Calculated properties

AuS2Cl (C2221); DSH; calculated smallest valence-to-conduction band gap at the same k-point 2.154 eV
Cu$_{3}$InMg$_{3}$ (#166), lattice parameters set to Mg$_{3}$Rh$_{3}$In values; DFT (PBEsol); resistivity ρ at 300 K 7.4 μΩ-cm
InN$_{2}$V$_{4}$Zn (#187); DFT (PBEsol); bulk modulus K 177 GPa
C$_{6}$MoTa$_{4}$V (#164); PET-OMAD-S (machine-learned potential); arithmetic mean of the Voigt and Reuss shear moduli 159.8 GPa; VRH Young's modulus 408.0 GPa; elastic constant C$_{11}$ 507.0 GPa; elastic constant C$_{12}$ 180.7 GPa; elastic constant C$_{13}$ 227.9 GPa; elastic constant C$_{33}$ 449.1 GPa
Cd$_{2}$LaPt$_{2}$ (#139), lattice parameters set to LaPt$_{2}$Sn$_{2}$ values; r2SCAN meta-GGA (remark: doubtful); unscreened plasma frequency along c 4.364 eV
AgAl$_{2}$Zr$_{2}$ (#127); DFT-LDA (remark: doubtful: it includes the strain energy of another functional's geometry); heat of formation -0.40 eV atom⁻¹
Na2H2S (C2/c); DFT-LDA; calculated band-gap energy 3.51 eV
TaIrGe (F-43m); DFT (PBEsol); volume per atom 17.7 Å³ per atom
SnGe6Si (I-4), +3% biaxial strain in the (001) plane, other dimensions held; SevenNet-0 (machine-learned potential); lowest optical-branch frequency at the BZ center (negative for an imaginary mode) 67.00 1/cm
AsCd$_{4}$CsP$_{2}$ (#123); DFT (PBEsol); volume per atom 25.8 Å³ per atom
Mg4CdZnS6 (P2/m); PBEsol+D3(BJ); conduction-band effective mass 0.30 m0
CsF$_{6}$GeLi (#149); HSE06+BSE; exciton binding energy (lowest direct state) 2.993 eV; energy of the first bright exciton 6.474 eV; BSE refractive index at 589 nm 1.473
ScAl2N3 (Imm2); HSE06+BSE; BSE refractive index at 589 nm 2.361
I$_{5}$In$_{4}$Rb (#87); PBE0+SOC (remark: without LO-TO splitting); highest-frequency Γ mode without LO–TO splitting 97 1/cm
Al$_{2}$Pt$_{5}$Sc (#139), lattice parameters set to YPt$_{5}$Al$_{2}$ values; DFT (PBEsol); mean nearest-neighbour distance 2.675 angstrom; average distance from the Sc site to its 12 nearest neighbors 2.901 angstrom
ordered Ta$_{0.5}$Nb$_{0.5}$Pd (#123); MACE-MPA-0 (machine-learned potential); heat of formation -0.31 eV atom⁻¹
ordered Cs$_{0.5}$Li$_{2.5}$Bi (#156); r2SCAN+SOC; calculated band-gap energy 0.00 eV
Ga$_{3}$Y$_{2}$Zn (#156); PET-OMAD-S (machine-learned potential) (remark: without LO-TO splitting); highest-frequency Γ mode without LO–TO splitting 224 1/cm
Cd$_{4}$Co (#87), (001)-plane biaxial strain: +1.5%; DFT (PBEsol); calculated band-gap energy 0.00 eV
ordered Hg$_{0.25}$Zn$_{0.75}$S$_{0.5}$Se$_{0.5}$ (#156); DFT (PBEsol) (remark: without LO-TO splitting); highest-frequency Γ mode without LO–TO splitting 328 1/cm
SnTe$_{3}$ (#123); DFT-LDA (remark: without LO-TO splitting); highest-frequency Γ mode without LO–TO splitting 151 1/cm
Zr6WPt (I4/mmm), on the lattice of Nb6WPt; r2SCAN meta-GGA; electronic DOS in a window of about ±0.2 eV centered on the Fermi energy 1.002 states/eV per atom
SnZr$_{2}$ (#139); DFT (PBEsol); volume per atom 21.8 Å³ per atom
HfS$_{2}$Se$_{4}$Sn$_{2}$ (#156); HSE06 hybrid DFT; calculated smallest valence-to-conduction band gap at the same k-point 1.721 eV; hole effective mass (harmonic mean over directions) 0.575 m0